formula & space group & system & functional & result \\
\hline
CdP4 & P21/c & N on P's site, site 4e at 0.26 0.21 0.75, in the growth that favours it most & r2SCAN with HSE06 band edges & E$_f$(q = 0, E$_F$ = E$_{VBM}$) 1.29 eV; E$_f$(q = -2, E$_F$ = E$_{VBM}$) 3.74 eV \\
LaSbS$_2$Br$_2$ & P2$_1$/c, No. 14 & Sb monovacancy ($\mathrm{V_{Sb}}$), site 4e at 0.23 0.66 0.95, in the growth that favours it most & r2SCAN+rVV10 with HSE06 band edges & E$_f$(q = +1, E$_F$ = E$_{VBM}$) 0.48 eV; E$_f$(q = 0, E$_F$ = E$_{VBM}$) 1.86 eV; E$_f$(q = -1, E$_F$ = E$_{VBM}$) 2.37 eV; E$_f$(q = -3, E$_F$ = E$_{VBM}$) 6.65 eV \\